Al substituting for Ti at the coincidence interface of C54 TiSi2(001) with Ta-terminated WC-type TaN(0001), most stable site, one solute atom per 1.38 nm², matched at 7:19 surface cells, rotated by 4.2°, TaN strained by -1.2% and -1.8%, with a the shortest axis and c the longest / r²SCAN (remark: an idealized interface, with no sites tried inside the TaN; the host has moments that may be an artifact) / shortest Al-Si distance from the solute: 2.49 Å / shortest Al-Ta distance from the solute: 2.68 Å / shortest Al-Ti distance from the solute: 2.82 Å / Bader charge on the Al solute atom: 1.23 e / aluminum solute atomic volume from Voronoi analysis: 16.5 Å^3